First-principles data

formula & symmetry & theory & result \\
\hline
Ba4BiTe2Br & I4/mmm & r2SCAN+rVV10 & dE_g/dP -104 meV/GPa; calculated bandgap volume deformation potential αV 2.99 eV; calculated direct band gap deformation potential ∂Eg,dir/∂ln V 3.05 eV; K 28.9 GPa \\
BaCu(CO3)2 & P-1 & r2SCAN meta-GGA & dE_g/dP 44.3 meV/GPa; calculated bandgap volume deformation potential αV -0.81 eV; calculated direct band gap deformation potential ∂Eg,dir/∂ln V -0.71 eV; slope of ln(magnetic moment) vs. ln(volume) 0.18; K 18.2 GPa \\